CaYMoO₄ (space group Imma); r2SCAN+U; ΔHf: -3.02 eV per atom
CuPdS₄ (space group P2/m); r2SCAN+rVV10; ΔHf: -0.25 eV per atom
CrFeB₈ (space group P2₁/c); DFT (PBE); ΔHf: -0.22 eV per atom
BaPbF₆ (space group R3̄m); r2SCAN meta-GGA; ΔHf: -2.95 eV per atom